Calculated properties

Compound & Space group & Case & Method & CBM depth below vacuum [eV] \\
\hline
Cd$_{2}$HgSSe$_{2}$(11-20) surface & P3m1 & film 10.6 angstroms in thickness & TASK & 4.0 \\
ordered PtS$_{0.5}$Se$_{1.5}$ & - & 2D sheet & mTASK & 3.9 \\
CaBe$_{2}$N$_{2}$(100) surface & I4/mcm & film 8.3 angstroms in thickness & HSE06 hybrid DFT & 2.5 \\
α-CsReO4 & I41/amd & (001) surface, 11.0 Å film & r2SCAN meta-GGA & 3.2 \\
In2Al2N3P & P3m1 & (11-20) surface, 8.5 Å film & r²SCAN+SOC & 4.1 \\
PbAl$_{2}$TiO$_{6}$(001) surface & C2/c & film 8.3 angstroms in thickness & DFT (PBEsol) & 3.7 \\
UPb2TeO8 & P21/c & (001) surface, 7.9 Å film & r²SCAN+rVV10 & 4.1 \\
NiTaO4 & I41md & (100) surface, 9.8 Å film & HSE06 hybrid DFT & 6.9 \\
VPO$_{5}$ (vanadyl phosphate) & P4/nmm & 2D sheet, 2 layers thick & r²SCAN+D3(BJ) & 6.2 \\
SrSnS$_{2}$(100) surface & P2$_{1}$/m & film 8.4 angstroms in thickness & HISS & 3.0 \\
Ag$_{3}$AsS$_{4}$ (silver thioarsenate) & Pmn2$_{1}$ & (100) surface, film 11.6 angstroms in thickness & r2SCAN meta-GGA & 4.5 \\
CaZn$_{2}$Bi$_{2}$(10-11) surface & P-3m1 & film 3.5 angstroms in thickness & HSE06 hybrid DFT & 3.4 \\